Simulation summary

perturbation theory (r2SCAN) run on ordered TlIn0.5Al0.5Te2 in No. 125, temperature: 600, bands: hse06, carriers: electrons, doping: 19 finished: high-frequency dielectric constant used as input to AMSET = 10.6
perturbation theory (r2SCAN) run on La3Cu3BiSb3 in R3c, temperature: 900, bands: hse06, carriers: holes, doping: 19 finished: high-frequency dielectric constant used as input to AMSET = 22.7
perturbation theory (r2SCAN) run on Ag2InAlTe4 in I-4 finished: high-frequency dielectric constant used as input to AMSET = 8.5
perturbation theory (r2SCAN) run on TiFeCoAl in F-43m, temperature: 300, bands: hse06, carriers: holes, doping: 19 finished: high-frequency dielectric constant used as input to AMSET = 35.6
perturbation theory (r2SCAN) run on AlTe in No. 194, temperature: 600, bands: hse06, carriers: holes, doping: 19 finished: high-frequency dielectric constant used as input to AMSET = 7.1
perturbation theory (r2SCAN) run on Cu2HgSiTeS3 in No. 8 finished: high-frequency dielectric constant used as input to AMSET = 9.6
perturbation theory (r2SCAN) run on Te4S in No. 5 finished: high-frequency dielectric constant used as input to AMSET = 19.6
perturbation theory (r2SCAN) run on BaSn5S6 in No. 31, temperature: 600, bands: hse06, carriers: holes, doping: 19 finished: high-frequency dielectric constant used as input to AMSET = 10.1
perturbation theory (r2SCAN) run on Hg3ZnS4 in I-42m, temperature: 600, bands: hse06, carriers: holes, doping: 19 finished: high-frequency dielectric constant used as input to AMSET = 8.8
perturbation theory (r2SCAN) run on rhombohedral GeSe in No. 160, temperature: 600, bands: hse06, carriers: holes, doping: 19 finished: high-frequency dielectric constant used as input to AMSET = 24.9
perturbation theory (r2SCAN) run on ZrRuOsSi in No. 129, temperature: 300, bands: hse06, carriers: holes, doping: 19 finished: high-frequency dielectric constant used as input to AMSET = 25.8
perturbation theory (r2SCAN) run on RhIrS3 in No. 148, temperature: 600, bands: hse06, carriers: holes, doping: 19 finished: high-frequency dielectric constant used as input to AMSET = 18.4
perturbation theory (r2SCAN) run on In2Se3 in No. 9, temperature: 600, bands: hse06, carriers: electrons, doping: 19 finished: high-frequency dielectric constant used as input to AMSET = 8.5
perturbation theory (r2SCAN) run on ordered Mg0.375Cd0.625Se2 in No. 148, temperature: 600, bands: hse06, carriers: holes, doping: 19 finished: high-frequency dielectric constant used as input to AMSET = 7.9
perturbation theory (r2SCAN) run on ZnAu2O4 in No. 12, temperature: 900, bands: hse06, carriers: electrons, doping: 19 finished: high-frequency dielectric constant used as input to AMSET = 7.0
perturbation theory (r2SCAN) run on TlInSe2 in No. 166, temperature: 600, bands: hse06, carriers: electrons, doping: 19 finished: high-frequency dielectric constant used as input to AMSET = 11.0
perturbation theory (r2SCAN) run on CsSnSb in No. 156, temperature: 600, bands: hse06, carriers: holes, doping: 19 finished: high-frequency dielectric constant used as input to AMSET = 11.0
perturbation theory (r2SCAN) run on ZnInGaSnO6 in R3, temperature: 300, bands: hse06, carriers: electrons, doping: 19 finished: high-frequency dielectric constant used as input to AMSET = 4.3
perturbation theory (r2SCAN) run on CdGe6Te7 in R3m finished: high-frequency dielectric constant used as input to AMSET = 31.4
perturbation theory (r2SCAN) run on YCuZnAs2 in No. 156, temperature: 900, bands: hse06, carriers: electrons, doping: 19 finished: high-frequency dielectric constant used as input to AMSET = 16.9
perturbation theory (r2SCAN) run on Ga2Te3 in No. 9, temperature: 600, bands: hse06, carriers: holes, doping: 19 finished: high-frequency dielectric constant used as input to AMSET = 9.9
perturbation theory (r2SCAN) run on Ag2CdSnTe4 in No. 82, temperature: 600, bands: hse06, carriers: electrons, doping: 19 finished: high-frequency dielectric constant used as input to AMSET = 11.3
perturbation theory (r2SCAN) run on ordered SnTe0.5S0.5 in No. 31, temperature: 900, bands: hse06, carriers: holes, doping: 19 finished: high-frequency dielectric constant used as input to AMSET = 14.3
perturbation theory (r2SCAN) run on KSnSb in P63mc, temperature: 300, bands: hse06, carriers: electrons, doping: 19 finished: high-frequency dielectric constant used as input to AMSET = 9.8
perturbation theory (r2SCAN) run on AgCuMgGeTe4 in I-4, temperature: 900, bands: hse06, carriers: holes, doping: 19 finished: high-frequency dielectric constant used as input to AMSET = 11.2
perturbation theory (r2SCAN) run on YSc2Au3Sb4 in I-42d, temperature: 600, bands: hse06, carriers: holes, doping: 19 finished: high-frequency dielectric constant used as input to AMSET = 26.2
perturbation theory (r2SCAN) run on Ag2ScInTe4 in No. 121, temperature: 300, bands: hse06, carriers: holes, doping: 19 finished: high-frequency dielectric constant used as input to AMSET = 8.2
perturbation theory (r2SCAN) run on Ag2CdGeTe4 in No. 7 finished: high-frequency dielectric constant used as input to AMSET = 10.3
perturbation theory (r2SCAN) run on Pb7Bi4Te11Se2 in C2/m finished: high-frequency dielectric constant used as input to AMSET = 21.7
perturbation theory (r2SCAN) run on Ag2CdSnSe4 in No. 7 finished: high-frequency dielectric constant used as input to AMSET = 8.3
perturbation theory (r2SCAN) run on AgAuSiSe3 in No. 9 finished: high-frequency dielectric constant used as input to AMSET = 8.1
perturbation theory (r2SCAN) run on CdZn3BiSb7 in No. 4, temperature: 600, bands: hse06, carriers: electrons, doping: 19 finished: high-frequency dielectric constant used as input to AMSET = 13.5